Calculated properties

1. Rh in Fm-3m, free-standing 0.67 nm thick (110) film, 5 atomic layers, with 9.8 F atoms/nm² adsorbed in an ordered layer on the top face: DFT-r2SCAN (remark: not checked against measurements; magnetic here, unlike the bulk, perhaps spuriously) adsorption energy per F atom relative to ½ F₂ (negative = bound, no ZPE) -2.69 eV